Simulation summary

Crystal  Space group  Case  Theory  Electron affinity [eV]  measured
GeSiO4  P-421m  (001) surface, 5.6 Å film  DFT (LDA)  5.4  -
corundum-type In$_{2}$O$_{3}$(0001) surface  -  7.4 Å film  HSE06@PBE  4.7  In2O3 (Ia-3): electron affinity = 4.5 eV